DFT results

| compound | space group | system | method | remark | result |
|---|---|---|---|---|---|
| α-Al2O3 | R-3c | interstitial Cu, net spin 1 μB at charge 0 and 0 μB at charge -1, in a metastable form at charge 0 | DD-r²SCAN | one charge is never the lowest (negative U); one vibration describes it poorly; such values missed their lab check | S_HR in charge state 0, from the geometry of charge state -1 62; accepting-mode phonon energy ħΩ for charge state 0, along the 0/-1 configuration coordinate 36 meV; S_HR in charge state -1, from the geometry of charge state 0 40; accepting-mode phonon energy ħΩ for charge state -1, along the 0/-1 configuration coordinate 49 meV; PL FWHM (0 K, hole capture, initial charge -1) 0.69 eV |
| α-quartz silica | P3_221 | complex formed by a vacancy on the Si sublattice and Si-site Zr, total magnetic moment 0 μB for q = 0 and 1 μB for q = -1 | HISS | a lower electronic state was found; one vibration describes it poorly; such values missed their lab check | S_HR in charge state 0, from the geometry of charge state -1 72; accepting-mode phonon energy ħΩ for charge state 0, along the 0/-1 configuration coordinate 40 meV; S_HR in charge state -1, from the geometry of charge state 0 200; accepting-mode phonon energy ħΩ for charge state -1, along the 0/-1 configuration coordinate 26 meV |